Compound & Symmetry & System & Functional & Result & lab value \\
\hline
3R-WS$_2$ & R3m, rhombohedral & 2D sheet, 5 layers & PBE+D3(BJ) & calculated lowest direct bandgap 1.604 eV & bulk WS2 (3R, R3m): smallest direct gap 2.06 eV (77 K, A exciton transition energy, exciton binding not added) \\
Pt2GeSi & P21/m & (010) surface, 5.5 Å film & DFT (LDA) & N(E) within ~0.2 eV of E$_F$ 0.469 states/eV per atom & - \\
Ba$_2$PtH$_6$ & Cmce, orthorhombic & (110) surface plane, 5.4 Å film & DFT-HSE06 & ionisation energy 4.3 eV & - \\
rocksalt ZrN & - & hafnium substituting for zirconium, 1 in 16 & PET-OMat-S (machine-learned potential) & substitution energy 0.0 eV & - \\